Relaxed structures from a DFT study of Fe on Al's site at the As core of the 90° Shockley partial in AlAs (F-43m)

They can include metastable forms and reference structures, such as a clean host or a free molecule. Learned potentials proposed many of the starting structures, and made any amorphous part.

The defect in the dipole's cell (Al287As288Fe, net moment 5 μB), relaxed in r2SCAN:
576
Lattice="19.6482 -19.728 0.0167 22.0094 19.728 -0.0284 0 0 16.0645" pbc="T T T"
Al 22.732 -16.024 0.013
As 15.68 -13.555 0.01
As 22.631 -13.561 0.007
Al 18.008 -12.732 0.01
As 10.991 -10.262 0.023
As 17.979 -10.269 0.008
Al 20.303 -9.45 0.01
As 20.343 -6.987 0.007
As 27.228 -7.003 0.002
Al 22.661 -6.161 0.003
Al 29.538 -6.22 0.023
Al 8.612 -6.122 0.017
As 29.604 -3.75 0.018
As 36.276 -3.799 -0.007
As 8.518 -3.667 0.017
As 22.795 -3.696 0
Al 3.814 -2.862 0.009
Al 18.214 -2.87 0
As 18.587 -0.428 -0.006
Al 1.099 0.418 0.013
Al 7.93 0.402 0.037
As 35.473 2.833 0.01
As 21.199 2.876 -0.005
Al 23.527 3.716 -0.006
Al 37.8 3.711 -0.014
Al 16.689 3.755 -0.001
As 30.653 6.12 0.039
As 16.755 6.197 0.007
As 23.638 6.174 -0.001
Al 19.051 7.001 0.001
Al 25.966 6.991 0.005
Al 32.991 6.977 0.005
As 12.154 9.419 -0.01
As 19.067 9.453 0.007
As 26.001 9.455 0.001
Al 14.456 10.212 0.028
Al 21.367 10.283 -0.003
Al 28.328 10.283 0.012
As 21.323 12.743 -0.007
As 28.3 12.748 -0.005
Al 16.719 13.48 -0.002
Al 23.631 13.569 -0.011
As 23.511 16.028 -0.024
Al 18.883 16.829 -0.023
As 3.435 -0.416 0.071
Al 30.637 3.638 0.1
As 14.429 12.66 0.074
Al 31.92 -3.022 0.231
Al 13.979 0.614 0.25
As 32.476 -0.612 0.744
Al 11.653 0.604 1.359
As 34.778 -0.617 1.751
As 12.261 -3.574 1.858
As 28.852 -0.474 1.943
Al 24.376 0.43 1.935
As 10.97 2.93 1.92
As 16.976 -16.842 2.013
Al 19.291 -16.013 2.017
As 19.174 -13.556 2.015
As 26.064 -13.526 1.99
Al 14.481 -12.757 2.02
Al 21.485 -12.732 2.016
As 14.477 -10.276 2.014
As 21.441 -10.27 2.028
As 28.336 -10.279 1.997
Al 30.651 -9.529 2.01
Al 9.83 -9.395 2.035
Al 16.818 -9.447 2.02
Al 23.754 -9.449 2.014
As 30.642 -7.093 2.016
As 16.859 -6.977 2.022
As 23.788 -6.991 2.009
As 9.843 -6.903 2.023
Al 19.198 -6.164 2.018
Al 26.098 -6.187 2.007
Al 12.194 -6.058 1.953
As 5.03 -3.668 2.026
As 19.335 -3.698 2.019
As 26.198 -3.723 2.001
Al 35.149 -3.05 2.018
Al 21.673 -2.86 2.004
Al 28.503 -2.935 2.017
Al 14.705 -2.816 1.986
As 22.027 -0.409 1.987
Al 17.549 0.408 2.033
Al 39.319 0.433 1.969
As 4.226 2.87 1.999
As 17.771 2.869 2.007
As 24.698 2.879 1.992
Al 34.198 3.59 2.021
Al 20.072 3.705 2.008
Al 27.063 3.685 2.003
Al 6.49 3.754 1.962
Al 13.235 3.792 1.97
As 34.15 6.087 2.003
As 13.296 6.228 2.005
As 20.18 6.164 2.01
As 27.143 6.153 2.009
Al 8.714 7.007 1.957
Al 15.604 6.984 2.015
Al 22.488 7.001 2.009
As 15.612 9.429 2.032
As 22.523 9.463 2.008
As 29.517 9.452 2.021
Al 17.907 10.25 2.015
Al 24.839 10.292 2.008
As 17.867 12.705 2.017
As 24.81 12.756 2.001
Al 20.156 13.547 2.002
Al 27.132 13.596 2.005
As 20.036 16.006 1.987
Al 22.324 16.85 1.983
As 21.986 19.304 1.984
Al 32.932 -6.312 2.124
Al 7.358 -2.79 2.059
As 15.275 -0.421 2.063
Al 4.643 0.424 2.054
Al 29.488 6.967 2.051
As 7.022 -0.342 2.178
As 31.766 2.785 2.155
As 32.89 -3.874 2.267
Al 31.081 0.413 2.478
As 11.797 -0.388 3.675
Al 11.204 -2.759 3.928
As 38.114 -0.424 3.918
Al 27.705 0.418 3.899
Al 35.737 0.418 3.887
Al 9.866 3.781 3.949
As 20.441 -16.851 4.023
Al 22.744 -16.023 4.027
As 15.678 -13.564 4.022
As 22.629 -13.567 4.021
Al 18.008 -12.735 4.022
Al 24.928 -12.744 4.014
As 10.993 -10.272 4.035
As 17.997 -10.273 4.02
As 24.883 -10.292 4.016
Fe 20.3 -9.452 4.019
Al 27.187 -9.498 4.008
Al 13.319 -9.398 4.014
As 27.185 -7.057 4.015
As 20.35 -7.011 4.017
As 13.34 -6.908 3.993
Al 29.499 -6.343 4.024
Al 22.659 -6.161 4.015
Al 15.7 -6.121 4.026
Al 8.686 -6.004 4.034
As 29.492 -3.922 4.009
As 36.282 -3.775 4.048
As 15.805 -3.655 4.036
As 22.791 -3.7 4.01
As 8.715 -3.489 4.038
Al 3.793 -2.872 4.024
Al 18.189 -2.853 4.023
Al 25.108 -2.877 4.005
As 3.442 -0.42 4.016
As 25.406 -0.421 3.976
Al 1.123 0.423 3.998
Al 14.094 0.39 4.038
Al 20.923 0.422 4.027
As 28.216 2.842 4.033
As 14.326 2.863 3.964
As 21.213 2.876 4.012
As 35.452 2.861 4.009
As 7.564 3.013 3.997
Al 16.623 3.685 4.006
Al 23.54 3.712 4.004
Al 37.796 3.703 3.987
As 16.723 6.145 4.02
As 9.857 6.228 3.959
As 23.651 6.176 4.011
Al 12.155 7.011 4.008
Al 19.025 6.971 4.016
Al 25.979 7.004 4.014
Al 32.992 6.966 4.019
As 12.149 9.449 4.017
As 19.054 9.428 4.019
As 26.024 9.476 4.012
Al 14.463 10.203 4.047
Al 21.355 10.268 4.015
Al 28.355 10.324 4.021
As 21.315 12.729 4.009
As 28.361 12.81 4.008
Al 16.72 13.495 4.033
Al 23.621 13.559 4.005
As 23.497 16.017 3.993
Al 18.879 16.85 3.985
As 18.584 -0.411 4.08
As 30.65 6.113 4.082
As 14.447 12.64 4.091
Al 30.623 3.631 4.151
Al 31.702 -3.047 4.269
Al 8.046 0.613 4.27
As 31.19 -0.626 4.803
Al 10.368 0.602 5.382
As 28.878 -0.62 5.78
As 34.806 -0.482 5.927
Al 39.3 0.422 5.936
As 10.98 2.935 5.936
As 16.957 -16.851 6.025
Al 19.279 -16.023 6.03
As 19.165 -13.564 6.032
As 26.062 -13.526 6.037
Al 14.515 -12.719 6.031
Al 21.479 -12.742 6.029
As 21.433 -10.279 6.013
As 28.337 -10.279 6.018
As 14.493 -10.249 6.019
Al 23.745 -9.46 6.019
Al 30.647 -9.508 6.044
Al 9.831 -9.398 6.042
Al 16.832 -9.439 6.023
As 16.872 -6.977 6.02
As 23.773 -7.005 6.024
As 9.842 -6.907 6.038
Al 19.208 -6.164 6.021
Al 26.083 -6.217 6.024
Al 12.192 -6.058 6.022
As 26.159 -3.763 6.022
As 5.008 -3.7 6.024
As 19.344 -3.703 6.019
As 12.251 -3.571 6.022
Al 28.467 -3.041 6.006
Al 21.68 -2.865 6.021
Al 35.125 -2.947 6.038
Al 7.322 -2.807 6.029
As 22.043 -0.417 6.027
Al 24.359 0.441 6.004
As 4.216 2.875 6.024
As 17.747 2.864 6.019
As 24.683 2.89 6.02
Al 13.268 3.723 5.981
Al 20.062 3.694 6.016
Al 27.034 3.708 6.019
Al 6.49 3.753 6.03
As 13.291 6.176 6.002
As 20.174 6.156 6.022
As 27.135 6.171 6.029
As 34.198 6.164 6.026
Al 8.716 7.002 5.979
Al 15.593 6.967 6.03
Al 22.485 6.99 6.018
As 22.519 9.452 6.021
As 29.512 9.467 6.036
Al 17.907 10.235 6.028
Al 24.836 10.279 6.02
As 17.876 12.687 6.029
As 24.801 12.74 6.012
Al 20.158 13.552 6.015
Al 27.121 13.573 6.01
As 20.037 16.016 5.997
Al 22.326 16.857 5.999
As 22.002 19.316 5.973
As 30.64 -7.068 6.053
Al 32.941 -6.304 6.111
Al 14.666 -2.793 6.062
As 6.748 -0.409 6.103
Al 4.475 0.414 6.062
Al 17.381 0.417 6.072
Al 34.276 3.701 6.052
Al 29.476 6.989 6.066
As 15.608 9.416 6.053
As 32.908 -3.862 6.198
As 14.995 -0.348 6.185
As 31.944 2.836 6.174
Al 32.594 0.456 6.489
As 10.222 -0.405 7.681
Al 10.839 -2.784 7.936
Al 27.944 0.422 7.916
Al 35.961 0.399 7.888
As 20.431 -16.854 8.04
Al 22.732 -16.024 8.043
As 15.68 -13.555 8.042
As 22.632 -13.561 8.039
Al 18.008 -12.732 8.042
Al 24.922 -12.702 8.03
As 17.979 -10.269 8.038
As 24.895 -10.251 8.03
Al 20.303 -9.45 8.034
Al 27.207 -9.459 8.024
Al 13.327 -9.423 8.032
As 13.369 -6.951 8.008
As 20.343 -6.987 8.037
As 27.228 -7.003 8.034
Al 22.661 -6.161 8.034
Al 8.612 -6.122 8.05
Al 15.721 -6.147 8.031
As 36.276 -3.799 8.025
As 8.518 -3.667 8.05
As 15.854 -3.691 8.027
As 22.795 -3.696 8.032
Al 3.814 -2.862 8.042
Al 18.214 -2.87 8.033
Al 25.117 -2.864 8.024
As 18.587 -0.428 8.025
As 25.563 -0.417 7.953
As 38.263 -0.434 7.975
Al 1.099 0.418 8.045
Al 20.904 0.424 8.014
As 35.473 2.833 8.042
As 7.628 2.878 8.011
As 21.199 2.876 8.027
As 28.246 2.862 8.005
As 14.405 3.013 8.015
Al 23.527 3.716 8.026
Al 37.8 3.711 8.018
Al 9.884 3.764 7.951
Al 16.689 3.755 8.031
As 9.854 6.208 7.982
As 16.755 6.197 8.039
As 23.637 6.174 8.032
Al 12.16 6.978 8.011
Al 19.051 7.001 8.033
Al 25.966 6.991 8.038
Al 32.991 6.977 8.037
As 12.154 9.419 8.022
As 19.067 9.453 8.039
As 26.001 9.455 8.033
Al 21.367 10.283 8.029
Al 28.328 10.283 8.045
As 21.323 12.743 8.025
As 28.3 12.748 8.027
Al 16.719 13.48 8.03
Al 23.631 13.569 8.021
As 23.511 16.028 8.008
Al 18.883 16.829 8.01
As 10.991 -10.262 8.055
Al 29.537 -6.22 8.055
As 29.604 -3.75 8.051
As 3.435 -0.416 8.103
Al 7.93 0.402 8.07
Al 30.637 3.638 8.132
As 30.653 6.12 8.071
Al 14.456 10.212 8.061
As 14.429 12.66 8.107
Al 31.92 -3.022 8.263
Al 13.979 0.614 8.282
As 32.476 -0.612 8.776
Al 11.653 0.604 9.392
As 34.777 -0.618 9.783
As 12.261 -3.574 9.89
As 16.976 -16.842 10.045
Al 19.291 -16.013 10.05
As 19.174 -13.557 10.048
As 26.064 -13.526 10.022
Al 21.486 -12.736 10.046
As 14.477 -10.276 10.046
As 21.451 -10.277 10.043
As 28.335 -10.279 10.029
Al 30.651 -9.529 10.042
Al 16.815 -9.446 10.048
Al 23.758 -9.449 10.043
As 30.642 -7.093 10.048
As 23.79 -6.992 10.041
Al 19.196 -6.16 10.046
Al 26.098 -6.187 10.039
Al 12.195 -6.058 9.985
As 26.198 -3.723 10.033
Al 21.673 -2.86 10.036
Al 28.503 -2.934 10.05
Al 14.705 -2.816 10.018
As 28.853 -0.474 9.975
As 22.027 -0.409 10.019
Al 24.376 0.429 9.967
Al 39.319 0.433 10.001
As 4.225 2.87 10.031
As 10.97 2.931 9.952
As 17.771 2.868 10.039
As 24.698 2.879 10.024
Al 20.072 3.705 10.04
Al 27.063 3.685 10.035
Al 6.49 3.754 9.994
Al 13.235 3.792 10.003
As 34.15 6.086 10.035
As 13.296 6.229 10.037
As 20.18 6.164 10.042
As 27.143 6.153 10.042
Al 8.714 7.007 9.989
Al 15.604 6.984 10.047
Al 22.488 7.001 10.041
As 22.523 9.463 10.04
Al 17.907 10.25 10.048
Al 24.84 10.292 10.04
As 17.867 12.705 10.049
As 24.81 12.756 10.033
Al 20.156 13.547 10.034
Al 27.132 13.596 10.037
As 20.036 16.006 10.019
Al 22.324 16.85 10.015
As 21.986 19.304 10.017
Al 14.48 -12.757 10.052
Al 9.83 -9.395 10.067
As 16.858 -6.977 10.052
As 9.843 -6.903 10.055
As 5.031 -3.668 10.058
As 19.334 -3.697 10.051
Al 35.149 -3.05 10.05
Al 7.358 -2.79 10.091
As 15.275 -0.422 10.095
Al 4.643 0.424 10.086
Al 17.549 0.407 10.064
Al 34.198 3.59 10.053
Al 29.488 6.967 10.083
As 15.612 9.429 10.065
As 29.517 9.452 10.054
Al 32.932 -6.312 10.156
As 7.022 -0.342 10.211
As 31.766 2.785 10.187
As 32.89 -3.874 10.299
Al 31.081 0.414 10.51
As 11.797 -0.388 11.708
Al 27.705 0.418 11.931
Al 35.737 0.418 11.92
Al 24.928 -12.744 12.047
As 24.884 -10.292 12.048
Al 27.187 -9.498 12.041
Al 13.319 -9.398 12.047
As 27.185 -7.057 12.047
As 20.345 -6.994 12.049
As 13.34 -6.908 12.026
Al 22.661 -6.163 12.047
As 29.492 -3.922 12.041
As 22.789 -3.703 12.043
Al 25.106 -2.879 12.038
Al 11.204 -2.759 11.96
As 3.442 -0.42 12.049
As 25.405 -0.422 12.009
As 38.113 -0.424 11.951
Al 1.122 0.423 12.03
As 14.326 2.863 11.996
As 21.213 2.876 12.044
As 35.452 2.861 12.041
As 7.564 3.013 12.029
Al 16.624 3.684 12.039
Al 23.54 3.712 12.036
Al 37.795 3.703 12.019
Al 9.866 3.781 11.982
As 9.857 6.228 11.992
As 23.651 6.176 12.043
Al 12.155 7.011 12.04
Al 19.025 6.971 12.048
Al 25.98 7.004 12.047
As 12.148 9.449 12.049
As 26.024 9.476 12.045
Al 21.355 10.268 12.047
As 21.315 12.729 12.042
As 28.362 12.81 12.04
Al 23.621 13.559 12.038
As 23.497 16.017 12.025
Al 18.879 16.85 12.018
As 20.441 -16.851 12.056
Al 22.744 -16.024 12.059
As 15.678 -13.564 12.055
As 22.629 -13.567 12.054
Al 18.007 -12.738 12.054
As 10.993 -10.272 12.067
As 17.98 -10.277 12.052
Al 20.302 -9.454 12.051
Al 29.5 -6.343 12.056
Al 15.7 -6.121 12.059
Al 8.686 -6.004 12.067
As 36.282 -3.775 12.081
As 15.806 -3.655 12.068
As 8.715 -3.489 12.071
Al 3.793 -2.872 12.057
Al 18.189 -2.852 12.055
As 18.584 -0.411 12.112
Al 14.094 0.39 12.07
Al 20.923 0.422 12.059
As 28.216 2.842 12.065
As 16.723 6.144 12.053
As 30.649 6.113 12.114
Al 32.992 6.966 12.051
As 19.054 9.428 12.051
Al 14.462 10.203 12.08
Al 28.355 10.324 12.054
As 14.447 12.64 12.123
Al 16.72 13.495 12.065
Al 30.623 3.631 12.183
Al 31.702 -3.047 12.302
Al 8.046 0.613 12.303
As 31.19 -0.626 12.835
Al 10.367 0.602 13.414
As 28.878 -0.619 13.812
Al 28.467 -3.041 14.038
As 34.806 -0.482 13.959
Al 24.359 0.441 14.036
Al 39.3 0.422 13.968
As 10.98 2.935 13.968
Al 13.268 3.723 14.013
Al 20.062 3.693 14.048
As 13.291 6.176 14.034
Al 8.716 7.003 14.012
As 24.801 12.74 14.044
Al 20.158 13.552 14.048
Al 27.121 13.573 14.042
As 20.036 16.016 14.029
Al 22.326 16.857 14.031
As 22.002 19.316 14.005
As 16.956 -16.852 14.057
Al 19.279 -16.024 14.062
As 19.165 -13.565 14.065
As 26.062 -13.525 14.07
Al 14.515 -12.719 14.063
Al 21.48 -12.745 14.063
As 21.443 -10.285 14.062
As 28.336 -10.279 14.051
As 14.493 -10.249 14.051
Al 23.75 -9.46 14.054
Al 30.646 -9.508 14.076
Al 9.831 -9.399 14.074
Al 16.829 -9.438 14.06
As 30.64 -7.068 14.086
As 16.871 -6.977 14.054
As 23.774 -7.005 14.057
As 9.843 -6.907 14.071
Al 32.941 -6.304 14.143
Al 19.206 -6.161 14.058
Al 26.084 -6.217 14.057
Al 12.192 -6.058 14.054
As 26.159 -3.763 14.055
As 5.008 -3.7 14.056
As 19.343 -3.703 14.052
As 12.251 -3.571 14.055
Al 21.68 -2.865 14.053
Al 35.124 -2.947 14.07
Al 7.322 -2.807 14.062
Al 14.666 -2.794 14.095
As 6.748 -0.409 14.135
As 22.043 -0.417 14.059
Al 4.475 0.414 14.095
Al 17.381 0.417 14.105
As 4.216 2.876 14.057
As 17.747 2.864 14.052
As 24.683 2.889 14.052
Al 27.034 3.708 14.051
Al 34.275 3.7 14.084
Al 6.49 3.753 14.063
As 20.174 6.156 14.055
As 27.135 6.171 14.061
As 34.197 6.164 14.058
Al 15.593 6.967 14.062
Al 22.485 6.99 14.051
Al 29.476 6.989 14.098
As 15.608 9.416 14.085
As 22.519 9.452 14.053
As 29.512 9.467 14.068
Al 17.907 10.235 14.06
Al 24.836 10.279 14.052
As 17.876 12.687 14.061
As 32.908 -3.862 14.23
As 14.996 -0.348 14.218
As 31.944 2.836 14.206
Al 32.594 0.456 14.521
As 10.222 -0.405 15.713
Al 27.944 0.422 15.948
Al 35.961 0.399 15.92
As 13.369 -6.951 16.041
Al 10.839 -2.784 15.968
As 25.563 -0.417 15.985
As 38.263 -0.434 16.007
Al 20.904 0.424 16.046
As 7.628 2.878 16.043
As 28.246 2.862 16.037
As 14.405 3.013 16.048
Al 9.884 3.764 15.983
As 9.854 6.208 16.015
Al 12.16 6.978 16.043
As 20.431 -16.854 16.073
Al 24.922 -12.702 16.064
As 24.895 -10.251 16.065
Al 27.207 -9.459 16.059
Al 13.327 -9.423 16.064
Al 15.721 -6.147 16.065
As 15.854 -3.691 16.06
Al 25.117 -2.864 16.056
